First-principles data

[r2SCAN shifted to the HSE06 gap with spin–orbit coupling] RbBiBeS₃ (P2₁/m): index of refraction at 15° to the a-axis for a wavelength of 589 nm = 2.42, refractive index (589 nm, 31° from c) = 2.99, real part of the refractive index for E ∥ b at 589 nm = 3.01
[DFT (r2SCAN)] Y₅Mg₄Cu (P4/mmm): ρλ along the worst axis = 19.2 ×10⁻¹⁶ Ω m², transport spin polarization = -7 %